amorphous phase of In-Ga-Zn-O with 1:4:1 cation stoichiometry, O atom (neighbours Ga at 1.89 Å (which has 4 O), Ga at 1.93 Å (4 O), Ga at 1.93 Å (4 O)), undefected host, quenched structure no. 1, broadening width 1 eV, energies corrected to reproduce the experimental peak in ZnO
functional: r2SCAN with half a core hole
remark: not checked against measurements; a learned potential made the glass
cross section at the 1st of 2 maxima in the O K-edge NEXAFS spectrum: 1.48 Mb
O K-edge absorption cross section at the 2nd of 2 peaks: 1.38 Mb